Calculated properties

At the WC level, FeSc (Pm-3m) shows a net moment of 0.36 μB/atom.
At the SevenNet-0 (machine-learned potential) level, Ga4In2AuAgLa2 (C2) shows a shear modulus (Hill average) of 13.23 GPa, a Young's modulus (Hill average) of 37.33 GPa, a highest zone-centre vibration of the computed cell of 202.7 cm⁻¹, an energy of mixing from LaAuInGa2 and LaAgInGa2 in the Imm2 structure of -1.660 meV/atom, a Poisson's ratio (Hill average) of 0.411 and a longitudinal speed of sound in a polycrystal of 3.320 km/s.
At the HSE06 hybrid DFT level, molybdenum trisulfide (MoS3) (P63) shows a calculated band gap of 0.93 eV.
According to HSE06+BSE, CsO2Cl (C2/c) has a binding energy of the lowest direct exciton of 3.852 eV and an energy of the lowest bright exciton of 3.385 eV.
At the HSE06 hybrid DFT level, Al3AgIrMo3 (P3m1) (remark: doubtful: it includes the strain energy of another functional's geometry) shows an energy of formation of -0.05 eV/atom.
According to r2SCAN meta-GGA, Pd2Pt (Cmcm) (uniaxial strain ε = -4.5% along [001]) has a lowest optical phonon at the zone centre (negative if imaginary) of 86.03 cm⁻¹.
At the SevenNet-0 (machine-learned potential) level, Hf4ZnGaO2 (P-6m2) shows a volume of 15.5 Å³/atom.
According to HSEsol, Sc5C3N (P63mc) (+3% shear, axes [0001] and [1-100]) has a calculated band gap of 0.57 eV.
According to DFT (PBEsol), Cd2HgZn3Se6 (P3m1) (remark: doubtful: the gap is so narrow that the bands may be inverted) has a mean electron mass of 0.04 m_e.
According to r2SCAN meta-GGA, Li3H3I2ClBr3 (Cm) (biaxially strained by +1% in the (001) plane) has a static permittivity of 5.0.
At the MS1 level, CsPbInCl6 (P312) (-2.4% uniaxial strain along [11-20]) shows an energy relative to the unstrained cell of 0.681 meV/atom and a uniaxial stress, positive in tension of -0.213 GPa.
At the r2SCAN meta-GGA level, CdZnTi8 (Cmmm) shows a mean distance from Cd to its 12 nearest neighbours of 2.910 Å.
According to r2SCAN meta-GGA, CdAu2SiTe4 (I-42m) (fixed Au2ZnSiTe4 cell) has a mean distance to the nearest neighbour of 2.601 Å and a mean distance from the Cd site to its 4 nearest neighbours of 2.808 Å.
At the HSE06 hybrid DFT level, Mn4CP (I422) (remark: doubtful: it relaxed to a cell whose proportions differ from the given one's by over 8%) shows a volume of 12.2 Å³/atom.
According to PET-OMat-S (machine-learned potential), Cd3Hg3S2Se4 (P3m1) has an energy of formation of -0.40 eV/atom.
At the DFT (PBEsol) level, MgNi2Nb (P4/mmm) shows an elastic Debye temperature of 359.4 K.